First-principles data

Ge₅C (space group I4̄m2) / SevenNet-0 (machine-learned potential) (remark: doubtful: it relaxed to a cell whose proportions differ from the given one's by over 8%) / atomic volume 18.8 Å3/atom
CoGe (space group Pnma) / LDA / atomic volume 12.5 Å3/atom
Hf₂TiSe₆ (space group C2/m) / rVV10 / atomic volume 24.7 Å3/atom
Al4N2PAs (space group P-42m) / GGA-PBEsol / atomic volume 15.2 Å3/atom
Ni3PtAl8 (space group Pm-3m) / HSE / atomic volume 15.5 Å3/atom
LaRu2B2 (space group I4/mmm) / PET-OMAD-S (machine-learned potential) / atomic volume 15.4 Å3/atom
PbSn₂ZnS₄ (space group Cm), under biaxial strain of -3% in the (100) plane / HSE / atomic volume 25.1 Å3/atom
RbOsF6 (space group R-3m) / r²SCAN / atomic volume 16.5 Å3/atom